1. C49 zirconium disilicide, manganese substitutional on silicon (next to 2 Si and 6 Zr), 1 in 36: rMS-RPBEl (remark: doubtful: it includes the strain energy of another functional's geometry) substitution energy 0.90 eV
2. Na2ThF6 (space group P321), Cl substituting for F (3-fold site), 1 in 18: GGA-PBEsol substitution energy 2.27 eV
3. AlZr3C2 MAX phase, indium substitutional on zirconium (6-fold site), 1 in 18: HSE substitution energy 5.69 eV
4. dittmarite-type KH2CoPO5, silicon substitutional on phosphorus, 1 in 4: GGA-PBEsol substitution energy -0.29 eV
5. La6Rh2CoPt (space group R3), Ag substituting for Rh (next to 1 Co and 6 La), 1 in 8: PET-OMat-S (machine-learned potential) substitution energy 1.40 eV
6. Cd3Mg3Se2Te4 (space group P3m1), indium substitutional on cadmium (site 1 of 3), 1 in 9: r²SCAN substitution energy 1.15 eV
7. BaO6Cl2 (space group Fdd2), sulfur substitutional on oxygen (site 2 of 3), 1 in 24: r²SCAN (remark: doubtful: the cell isn't fully relaxed) substitution energy 2.41 eV
8. Mg2Zn6S7Se (space group Cm), Cu substituting for Zn (site 1 of 6), 1 in 12: SevenNet-l3i5 (machine-learned potential) substitution energy 1.41 eV
9. intermetallic LaNiAl (space group P21/c), tin substitutional on aluminum, 1 in 8: PET-OMat-S (machine-learned potential) substitution energy -0.32 eV
10. ordered Cd0.4Zn0.6Se (space group I-4m2), copper substitutional on zinc (site 1 of 2), 1 in 9: PET-MAD-S 1.6 (machine-learned potential) substitution energy 1.61 eV
11. WGe2 (space group I4/mmm), Mg substituting for Ge, 1 in 18: SevenNet-l3i5 (machine-learned potential) substitution energy -0.28 eV
12. stannite Cu2HgSiTe4 (space group I-42m), Sb substituting for Si, 1 in 5: MS0 (remark: doubtful: it includes the strain energy of another functional's geometry) substitution energy 0.50 eV
13. In3AgP2Te2 (space group P-4m2), antimony substitutional on indium (next to 2 P and 2 Te), 1 in 12: PET-OMat-S+D3(BJ) (machine-learned potential) substitution energy 1.59 eV
14. cobalt gallium selenide Co4GaSe8 (space group I-4m2), sulfur substitutional on selenium (4-fold site), 1 in 16: GGA-PBEsol substitution energy -0.29 eV
15. Ir5Rh3 (space group Cmmm), Pt substituting for Rh (next to 10 Ir and 2 Rh), 1 in 12: SG4 (remark: doubtful: it includes the strain energy of another functional's geometry) substitution energy 0.30 eV
16. ilmenite-type zinc metasilicate (space group R-3), antimony substitutional on silicon, 1 in 8: r²SCAN substitution energy 6.78 eV
17. Sr2MnNi3Ge4 (space group C222), Zn substituting for Ni (5-fold site), 1 in 9: optPBE-vdW (remark: doubtful: it includes the strain energy of another functional's geometry) substitution energy 0.36 eV
18. lanthanum bismuth sulfide La2BiS (space group R-3m), strontium substitutional on lanthanum, 1 in 14: MACE-MPA-0 (machine-learned potential) substitution energy 0.35 eV
19. Ca2PtO4 (space group Pbam), S substituting for O (next to 2 Pt), 1 in 16: HSE substitution energy 1.59 eV
20. B20 RuGe (space group P213), indium substitutional on ruthenium, 1 in 16: SOGGA (remark: doubtful: it includes the strain energy of another functional's geometry) substitution energy 1.80 eV
21. NaSe (space group P63/mmc), Cl substituting for Se, 1 in 16: r²SCAN substitution energy -0.97 eV
22. NbMoGe4 (space group C2/m), Re substituting for Mo, 1 in 6: HSE substitution energy 0.41 eV
23. AsNbO4 (space group P-1), tin substitutional on arsenic, 1 in 6: DFT-LDA (remark: doubtful: it includes the strain energy of another functional's geometry) substitution energy 0.17 eV
24. TiTaPtAl3 (space group Amm2), Ni substituting for Pt, 1 in 6: r2SCAN+rVV10 substitution energy 1.23 eV
25. intermetallic TaVMoRu (space group P4mm), titanium substitutional on molybdenum, 1 in 8: HSE substitution energy 0.57 eV
26. BaSi2 (barium silicide) (space group R-3m), lanthanum substitutional on barium, 1 in 8: BLYP (remark: doubtful: it includes the strain energy of another functional's geometry) substitution energy 0.00 eV
27. tin telluride SnTe3 (space group P4/mmm), arsenic substitutional on tin, 1 in 8: GGA-PBEsol substitution energy 1.04 eV
28. gallium telluride Ga7Te10 (space group R32), nickel substitutional on gallium (site 1 of 3), 1 in 14: r²SCAN substitution energy 1.97 eV
29. GaNi2GeO6 (space group R3), aluminum substitutional on gallium, 1 in 4: BEEF-vdW (remark: doubtful: it includes the strain energy of another functional's geometry) substitution energy -2.98 eV
30. stannite-type CdCu2GeTe4, calcium substitutional on copper, 1 in 8: GGA-PBEsol substitution energy -1.50 eV
31. Sn2Pb6S7Se (space group Pmmm), indium substitutional on tin, 1 in 4: HSE (remark: doubtful: it includes the strain energy of another functional's geometry) substitution energy 0.17 eV
32. intermetallic V3MnIr4 (space group Cmmm), silver substitutional on iridium (site 2 of 2), 1 in 16: GGA-PBEsol (remark: doubtful) substitution energy 1.98 eV